According to RPBE//r2SCAN+rVV10, the etch step (*Si)2(*SiCl)Si• + CH3F(g) → (*Si)2(*SiCl)SiF + CH3(g) (the dangling bond taking F from CH3F) on Si(100)-(2×1), with one Cl on each dimer atom (1.18 nm² cell) (remark: r2SCAN+rVV10 missed its lab check on barriers; semilocal DFT tends to lower or remove radicals' barriers) has a forward barrier from the adsorbed state of 0.65 eV, a ΔETS vs. isolated reactants of 0.69 eV, an E(TS) − E(adsorbed products) of 1.31 eV and an overall energy barrier (largest increase from any state to a subsequent one, including desorption) of 0.69 eV. At the r2SCAN+rVV10 level, the reaction N-MoF5* + NH3 + NH3 → N-MoF4(NH2)* + NH3·HF (co-reactant's ligand exchange; following N-H* + MoF6 → N-MoF5* + HF; the grafted Mo is bonded to one N of the surface; one surface proton has also moved) on β-Si3N4(0001) bearing 6.0 NH2 groups and 6.0 NH groups per nm² (surface cell area 1.50 nm²) (remark: this method missed its lab check on barriers; the relay never takes the proton) shows an Ea (relative to the adsorbed state) of 0.68 eV, an energy of the transition state above the separated reactants of -0.32 eV and a reverse reaction barrier measured from an intermediate of 0.57 eV. At the rev-vdW-DF2//r2SCAN+rVV10 level, the reaction SiH3Cl(g) → SiH3* + Cl* (dissociative adsorption; SiH3 goes to the Ge atom and Cl to the Si atom) at the two atoms of one dimer (bare Si and bare Ge) on hydrogen-passivated (2×1) reconstruction of the silicon (001) surface, outside the reaction site (surface cell area 2.36 nm²) (remark: r2SCAN+rVV10 missed its lab check on barriers) shows an Ea (relative to the adsorbed state) of 0.26 eV, an energy of the transition state above the separated reactants of -0.16 eV, a reverse activation energy of 1.79 eV and an energetic span δE, max(Ej − Ei) with state j after state i of 0.26 eV. According to r2SCAN+rVV10, the etch step (*Ge)3GeCl + H2O(g) → (*Ge)3Ge(OH) + HCl(g) (H2O replacing Cl) on chlorine-terminated germanium (111) with one Ge-Cl bond per top-layer atom (1.25 nm² supercell) (remark: this method missed its lab check on barriers) has a forward barrier from the adsorbed state of 0.84 eV, a ΔETS vs. isolated reactants of 0.70 eV, an E(TS) − E(adsorbed products) of 0.46 eV and an overall energy barrier (largest increase from any state to a subsequent one, including desorption) of 0.84 eV.